DFT results

Within r²SCAN, the neutral Ga vacancy (site 1 of 2) in ordered In0.5Ga0.5Sb in C222, orthorhombic (36-atom cell, from the pure elements) is found to have a defect formation energy of 0.4 eV.
Within PET-OMat-S (machine-learned potential), a neutral H interstitial in SrGe2O5 in P-1 (48-atom cell, from the pure elements) is found to have a defect formation energy of 0.0 eV.
Within r²SCAN, a neutral Ag vacancy in AgAuSn in F-43m (24-atom cell, from the pure elements) is found to have a defect formation energy of 0.5 eV.
Within HSE, a neutral B interstitial in Zr2PdAu3 in P4mm (24-atom cell, from the pure elements) (remark: doubtful: it includes the strain energy of another functional's geometry) is found to have a defect formation energy of 0.8 eV.
Within r2SCAN+SOC, the neutral Pd vacancy in In4CuPd in I422, tetragonal (24-atom cell, from the pure elements) is found to have a defect formation energy of 1.6 eV.
Within GGA-PBEsol, neutral interstitial H in Ga3BNAs3 in P1, triclinic (32-atom cell, from the pure elements) is found to have a defect formation energy of -0.3 eV.
Within r²SCAN, a neutral Pd-on-Hf antisite in HfPd3 in Pm-3m (32-atom cell, Hf-rich) is found to have a defect formation energy of 3.5 eV.
The neutral Cr vacancy in Al4CrHf in Pmma, orthorhombic (24-atom cell, from the pure elements) was studied in MACE-MPA-0 (machine-learned potential), where its defect formation energy equals -0.4 eV.
A neutral As-on-P antisite in Ga4P2AsSb in P-4m2, tetragonal (32-atom cell, from the pure elements) was studied in SevenNet-l3i5+D3(BJ) (machine-learned potential), where its defect formation energy equals 0.1 eV.
Within HSE, the neutral As vacancy in Pd3Mg2As2 in C2/m, monoclinic (28-atom cell, from the pure elements) (remark: doubtful: it includes the strain energy of another functional's geometry) is found to have a defect formation energy of 1.2 eV.
A neutral P-on-Ga antisite (site 2 of 4) in Ga4Al4P5As3 in Pmm2 (32-atom cell, from the pure elements) was studied in DFT-LDA (remark: doubtful: it includes the strain energy of another functional's geometry), where its defect formation energy equals 2.3 eV.
Within GGA-PBEsol, the neutral O vacancy (site 2 of 4) in Sn2CaBaO6 in Pmn21, orthorhombic (40-atom cell, from the pure elements) is found to have a defect formation energy of 4.2 eV.